| Crystal | Method | Breaking Ta-N bond distance at the TS [Å] | ν_imag of the transition state (magnitude, slab frozen) [cm^-1] | q_ads(TS), net Bader charge [e] | Zero-point energy correction to the forward activation energy [eV] |
|---|---|---|---|---|---|
| fragmentation Ta(NH2)Cl4(a) → TaCl4(a) + NH2(a) on (10-11)-oriented ε-TaN with nitrogen termination | rev-vdW-DF2 | 3.56 | 108 | -0.91 | -0.04 |